{"formula": "hcp Co (10-10) surface", "sg": "P6_3/mmc", "case": "10.6 Å film", "xc": "PBEsol", "magnetic moment per atom [μB per atom]": 1.65}
{"formula": "CdI2-type FeBr2", "sg": "P-3m1", "case": "sheet, 2 layers", "xc": "LDA", "magnetic moment per atom [μB per atom]": 1.33}